Task: estimate the r²SCAN+rVV10 result for a B1 KI(110)/rhombohedral IrF3(10-14) junction, fit 2.
Answer: shortest nearest-neighbor distance across the interface 2.43 Å and interfacial dipole energy -2.53 eV

Task: estimate the DFT (r2SCAN) result for the interface between Ta and a-HfSiO4 (remark: a learned potential made the glass; this method failed a lab check: effective work function on HfO₂).
Answer: effective work function (EWF) 4.10 eV

Q: What does HSE06+SOC give for the Si0.84375Ge0.15625/Ge heterojunction (substrate: Si0.75Ge0.25(001))?
A: The barrier height for electrons going from Si0.84375Ge0.15625 to Ge is 0.420 eV, the barrier height for holes going from Si0.84375Ge0.15625 to Ge is -0.846 eV, the theoretical energy gap of Si0.84375Ge0.15625 is 1.01 eV and the theoretical energy gap of Ge is 0.583 eV.

Task: estimate the r²SCAN+rVV10 with HSE06 band edges result for a cubic NaBr(110)/tetragonal KAgO(110) stack.
Answer: barrier height for holes going from NaBr to KAgO -1.77 eV and barrier height for electrons going from KAgO to NaBr 0.609 eV

Q: What does DFT (r2SCAN) give for Te4 Zr5 (120) (I4/m)?
A: The work function Φ is 3.5 eV.

Q: What does r²SCAN with hybrid band edges give for the a-Si0.8Ti0.2O1.45N0.36/GaN insulator-semiconductor interface (remark: a learned potential made the glass; this method failed a lab check: barrier for electrons)?
A: The conduction-edge offset (barrier for electrons) is 2.77 eV.

Task: estimate the r²SCAN+rVV10 result for Pbcm PbO(100) on C2/c Nb2O5(100).
Answer: separation work 0.369 J/m², shortest nearest-neighbor distance across the interface 3.06 Å and interfacial dipole energy 0.0455 eV

Task: estimate the HSE06+SOC result for the GaAs0.8125P0.1875/In0.1875Al0.75Ga0.0625P heterojunction (substrate: GaAs(001)).
Answer: barrier height for electrons going from GaAs0.8125P0.1875 to In0.1875Al0.75Ga0.0625P -0.219 eV, barrier height for holes going from GaAs0.8125P0.1875 to In0.1875Al0.75Ga0.0625P 0.759 eV, theoretical energy gap of GaAs0.8125P0.1875 1.46 eV and theoretical energy gap of In0.1875Al0.75Ga0.0625P 2.00 eV